Calculated properties

When hexagonal molybdenum diselenide (0001) contacted by face-centered cubic aluminum (111) is calculated with r²SCAN+rVV10 with HSE06 band edges (remark: this method failed a lab check: a barrier's change between two metals on one substrate), the n-SBH is 0.55 eV and the p-SBH is 0.85 eV.

When a film of Sc0.8Al0.2O1.5 on 4H-SiC is calculated with r²SCAN with hybrid band edges (remark: a learned potential made the glass), the valence band offset (VBO, barrier for holes from 4H-SiC into Sc0.8Al0.2O1.5) is 2.122 eV.

We ran r²SCAN+rVV10 on cubic magnesium phosphide (110) with a cubic germanium telluride (110) overlayer and found that its work of separation per unit area is 0.96 J/m2, its closest atomic contact across the interface is 2.45 Å and its interfacial dipole shift is 0.74 eV.

We ran r²SCAN with HSE06 band edges on a VNi3/diamond (110) stack (remark: this method failed its lab check) and found that its n-SBH is 4.20 eV and its p-SBH is 1.09 eV.

When an Er3Si5/germanium (001) stack is calculated with r2SCAN, the γ_int is 0.11 J/m2.

When P42/mnm GeO2(100) on P2/c InTaO4(010) is calculated with r²SCAN+rVV10 with HSE06 band edges, the valence band offset of GeO2 with respect to InTaO4 is -1.90 eV and the conduction band offset of GeO2 with respect to InTaO4 is -3.51 eV.

We ran r²SCAN with HSE06 band edges on a Ca3Al electrode on silica (remark: a learned potential made the glass; doubtful) and found that its p-SBH is 6.342 eV.

When amorphous Zr0.7Y0.3O1.85 on Ge is calculated with dielectric-dependent PBE0 (remark: a learned potential made the glass; this method failed its lab check), the calculated band-gap energy of the gate insulator is 5.778 eV.

We ran r²SCAN with HSE06 band edges on a crystalline TaW electrode on hafnium oxide, with 2 interfacial O atoms per nm² (remark: a learned potential made the glass; doubtful) and found that its p-SBH is 3.926 eV.

We ran r²SCAN+rVV10 on palladium (001) deposited on potassium chloride (001) (remark: this method failed a lab check: a work of adhesion's change between two substrates) and found that its interface separation energy is 0.60 J/m2, its interfacial work of adhesion (bounded above by 2γ of the metal) is 0.60 J/m2 and its equilibrium wetting angle θeq is 136 deg.

When a nickel monosilicide/aluminum nitride (10-10) stack is calculated with r2SCAN, the γ_int is 1.69 J/m2.

When Al0.6875Ga0.3125Sb/In0.0625Al0.9375Sb on InAs(001) is calculated with HSE06 with spin–orbit coupling, the conduction band offset of In0.0625Al0.9375Sb with respect to Al0.6875Ga0.3125Sb is -0.025 eV, the valence band offset of Al0.6875Ga0.3125Sb with respect to In0.0625Al0.9375Sb is 0.093 eV, the calculated Eg(Al0.6875Ga0.3125Sb) is 1.298 eV and the calculated Eg(In0.0625Al0.9375Sb) is 1.366 eV.